Computed values

We ran r2SCAN+rVV10 on the etch step (*Ge)2(*GeH)GeH + H2(g) → (*Ge)2GeH2 + *GeH2 (H2 breaking the Ge-Ge dimer bond) on dimerized Ge(100)-(2×1) with one terminal Ge-H bond per dimer atom (simulation box with 1.28 nm² in-plane area) and found that its length of the new Ge-H bond in the product (shorter of two) is 1.53 Å and its length of the new Ge-H bond in the product (longer of two) is 1.53 Å.

We ran r2SCAN+rVV10 on the etch step (*Ge)2(*SiF)GeF + H(g) → (*Ge)(*SiF)GeHF + *Ge• (H• breaking the Ge-Ge back bond) on Si0.5Ge0.5(100)-(2×1) with one F per dimer atom (periodic surface cell, 1.22 nm² in area) (remark: its electronic state is in doubt; one random arrangement of the alloy) and found that its product-state length of the new Ge-H bond is 1.54 Å.